At the r2SCAN ΔSCF on r2SCAN+rVV10 geometries level, a surface Hf atom (bonded to 5 O and F, and to Ru of the adsorbate; 3.3 Å below the adsorbate-free surface's top heavy atom) beside intact adsorbed RuCp2 on F-terminated amorphous HfO2 (6.7 F nm⁻²) (surface coverage 0.84 nm⁻²) (remark: its lab check passed, but had no case like this; one small patch, and a learned potential made the glass; the surface is metastable, as it has a lower form; its calibration, in a metal, may not carry over; less sure for a transition metal in a compound) shows a Hf 4f7/2 core-level binding energy (CLBE, from the surface's pre-adsorption vacuum level, aligned to one measured peak) of 22.57 eV.

At the PBEsol on HSE06 geometries level, the Ir interstitial in alpha-quartz SiO2 (charge +2, spin 1/2, about C1 symmetry, nucleus: O with 2 Si at 1.63 to 1.66 Å and 1 Ir at 2.47 Å, 2.47 Å from the atom with the most spin) shows an isotropic hyperfine interaction with the oxygen-17 nucleus of -72.8 MHz, an anisotropic ¹⁷O hyperfine coupling constant b (A∥ = a + 2b) of -13.1 MHz and a local spin population from Voronoi analysis of 0.091 electrons.